Computed values

When RbNa2SbBr6 (R3) is calculated with r2SCAN+rVV10, the ab-plane hole mass is 9.1 m_e and the hole effective mass along the c axis is 13 m_e.
In the lab, Al2O3 (phase not stated) shows a bulk modulus of 254 GPa (approximate). We ran r²SCAN on CaIrO3-type Al2O3 (Cmcm) and found that its bandgap pressure coefficient α_P is 47.2 meV/GPa, its calculated volume deformation potential of the band gap a_V is -9.73 eV, its calculated direct band gap deformation potential ∂E_g,dir/∂ln V is -9.73 eV and its bulk modulus under hydrostatic loading is 206 GPa.
When La3RhGe2 (Pnma) is calculated with r²SCAN, the La 5d partial density of states at the Fermi level per eV per La atom is 0.16, the La 4f partial density of states at the Fermi level per eV per La atom is 0.025, the Rh 4d partial density of states at the Fermi level per eV per Rh atom is 0.10, the Ge 4s partial density of states at the Fermi level per eV per Ge atom is 0.004 and the Ge 4p partial density of states at the Fermi level per eV per Ge atom is 0.11.
We ran r2SCAN+rVV10 on C26H38N4O8P2 (P-1) and found that its electron effective mass at 25° from [101] is 3.8 m_e, its electron effective mass at 5° from [10−1] is 9.3 m_e and its m_e* at 4° from the (010) plane normal is 45 m_e.
We ran r2SCAN+U+rVV10 on RbBiCrCl6 (C2) and found that its magnitude of e²qQ/h at the Bi site is 111 MHz, its position of the highest-frequency peak in the bismuth NQR spectrum is 18.3 MHz, its electric field gradient (EFG) V_zz at chromium nuclei is -6.99 ×10²¹ V/m², its Cr quadrupolar asymmetry parameter η_Q is 0.02, its magnitude of e²qQ/h at the Cr site is 25.3 MHz and its position of the highest-frequency peak in the chromium NQR spectrum is 12.7 MHz.
When Cr3P4O14 (P-1) is calculated with r2SCAN+U, the average electron effective mass is 5.30 m_e.
When RuFeSrGe2 (I-4m2) is calculated with r²SCAN, the imaginary dielectric function ε_2 (interband only) at 3 eV is 14 and the imaginary dielectric function ε_2 (interband only) at 5 eV is 6.2.
When CoMgBaF7 (P2_1/c) is calculated with r2SCAN+U, the magnitude of e²qQ/h at the Mg site is 4.15 MHz, the position of the highest-frequency peak in the magnesium NQR spectrum is 1.24 MHz, the electric field gradient (EFG) V_zz at cobalt nuclei is 19.6 ×10²¹ V/m², the Co quadrupolar asymmetry parameter η_Q is 0.04, the magnitude of e²qQ/h at the Co site is 199 MHz and the position of the highest-frequency peak in the cobalt NQR spectrum is 42.7 MHz.
We ran r²SCAN on ZnIrNi2 (Cmmm) and found that its hyperbolic bandwidth is 0.00 eV and its interband ε_2 averaged over 800–2500 nm is 47.
We ran r²SCAN on HfZrCSe (P63mc) and found that its real relative permittivity (n² − k²) at 633 nm is -1.9 and its imaginary part of the relative permittivity at 633 nm is 12.
When CuPd2Sc3 (P-3m1) is calculated with r²SCAN, the V/N is 17.6 A^3/atom.
When ScSb3S6 (P2_1/m) is calculated with HSE, the calculated VBM–CBM gap is 1.41 eV.